crystal; theory; remark; decadic logarithm of the forward rate coefficient in s⁻¹ at 200 °C; decadic logarithm of the forward rate coefficient in s⁻¹ at 300 °C; decadic logarithm of the forward rate coefficient in s⁻¹ at 400 °C; 300 °C reverse rate constant per site at unit coverages, log10(k/s⁻¹); common logarithm of the reaction probability per molecule striking the surface from the gas at 300 °C
HCOOH(ads) → CHOH(ads) + O(ads) on the Rh(100) surface; harmonic transition-state theory on rev-vdW-DF2; this method missed its lab check on barriers; 3.1; 4.6; 5.7; 4.6; -4.9